First-principles data

Compound & Space group & Case & Method & Result & measured \\
\hline
InN & F-43m & - & PBE & G$_H$ 52.70 GPa; Hill Young's modulus E$_H$ 138.5 GPa; relative energy vs. the wurtzite polymorph 9.69 meV per atom; Poisson's ratio (Voigt–Reuss–Hill average) 0.314; empirically estimated Vickers hardness 7.958 GPa; longitudinal sound velocity v$_l$ (polycrystalline) 5.387 km s⁻¹ & InN (P63mc): Vickers hardness 11.2 GPa \\
ordered Cd$_{0.5}$Zn$_{0.5}$O & R$\bar{3}$m, No. 166 & - & r2SCAN & G$_H$ 54.24 GPa; Hill Young's modulus E$_H$ 146.9 GPa; total energy with respect to the R3m structure -8.36 meV per atom; Poisson's ratio (Voigt–Reuss–Hill average) 0.354; longitudinal sound velocity v$_l$ (polycrystalline) 5.588 km s⁻¹ & - \\
zinc-blende InSb & F-43m & - & PET-MAD-S 1.6 (machine-learned potential) & G$_H$ 21.20 GPa; Hill Young's modulus E$_H$ 54.86 GPa; C$_{11}$ 62.41 GPa; C$_{12}$ 35.30 GPa; C$_{44}$ 28.62 GPa; Poisson's ratio (Voigt–Reuss–Hill average) 0.294 & shear modulus 23 GPa (isotropic average), Young's modulus 61.9 GPa (zincblende, isotropic polycrystal average), C11 67.2 GPa (ZnS type, single crystal, adiabatic), C12 36.5 GPa (cubic), C44 30.71 GPa (single crystal, 300 K), Poisson's ratio 0.27 (sphalerite) \\
ordered GaP$_{0.5}$As$_{0.5}$ & P$\bar{4}$m2, No. 115 & on the lattice of Al2PAs & PET-MAD-S 1.6 (machine-learned potential) & G$_H$ 44.55 GPa; Hill Young's modulus E$_H$ 109.4 GPa; C$_{11}$ 134.5 GPa; C$_{12}$ 20.32 GPa; C$_{13}$ 46.48 GPa; C$_{33}$ 107.4 GPa & - \\
zinc-blende GaAs & F-43m & - & PBE & G$_H$ 39.66 GPa; Hill Young's modulus E$_H$ 98.13 GPa; relative energy vs. the wurtzite polymorph -12.22 meV per atom & shear modulus 46.6 GPa, Young's modulus 117 GPa \\
TiMoN2 & P4/mmm & - & PET-OMAD-S (machine-learned potential) & G$_H$ 118.5 GPa; Hill Young's modulus E$_H$ 314.1 GPa; C$_{11}$ 445.2 GPa; C$_{12}$ 304.6 GPa; C$_{13}$ 148.0 GPa; C$_{33}$ 612.4 GPa & - \\
Al$_3$AsGa$_3$P$_5$ & P1, No. 1 & - & PET-OMat-S (machine-learned potential) & G$_H$ 46.87 GPa; Hill Young's modulus E$_H$ 116.6 GPa; Poisson's ratio (Voigt–Reuss–Hill average) 0.243; empirically estimated Vickers hardness 7.078 GPa; longitudinal sound velocity v$_l$ (polycrystalline) 6.397 km s⁻¹; v$_t$ (polycrystal) 3.726 km s⁻¹ & - \\
AlInPSb & P3m1, No. 156 & - & MACE-MPA-0 (machine-learned potential) & G$_H$ 25.38 GPa; Hill Young's modulus E$_H$ 66.53 GPa; C$_{11}$ 91.31 GPa; C$_{12}$ 45.23 GPa; C$_{13}$ 34.01 GPa; C$_{33}$ 118.3 GPa & - \\